Computed values

GaIrS3 (P21/m) by r²SCAN+rVV10 => bulk over shear modulus 1.84, longitudinal sound speed 3.65 km/s, transverse sound speed 2.05 km/s, mean sound speed 2.28 km/s, Debye temperature 250 K, minimum lattice thermal conductivity 0.58 W/(m K)
Sc2Ni4AlGe3 (P-4m2) by r2SCAN => states at the Fermi level per eV per atom of its element (Sc 3d) 0.73, states at the Fermi level per eV per atom of its element (Ni 3d) 0.53, states at the Fermi level per eV per atom of its element (Al 3p) 0.28, states at the Fermi level per eV per atom of its element (Ge 4s) 0.023, states at the Fermi level per eV per atom of its element (Ge 4p) 0.34
NdTbCu2O2Se2 (P4mm) by HSE06 (remark: 4f levels left out) => calculated least direct gap 2.42 eV
NbRuB (Pmma) by r2SCAN => absorption of a small sphere in water (400 to 700 nm) 7.6 μm²/μm³, absorption of a small sphere in water (700 to 1350 nm) 2.8 μm²/μm³
Zr2IrSi2 (C2/m), 193Ir Mössbauer effect by r2SCAN => isomer shift against Ir metal (Ir) 0.22 mm/s
Ni3Sn-type Ti3In by r2SCAN => calculated band gap 0.0 eV
Co7P4 (P-6m2) by r2SCAN => log moment slope with log volume 2.27, hydrostatic bulk modulus 222 GPa
WNiRhPt (I-4m2) by r2SCAN => plasma frequency 4.98 eV, rms Fermi velocity 4.89 ×10⁵ m/s, resistivity times mean free path 10.2 ×10⁻¹⁶ Ω m², lowest plasma frequency 4.83 eV, highest plasma frequency 5.27 eV, resistivity times mean free path along best axis 8.53 ×10⁻¹⁶ Ω m²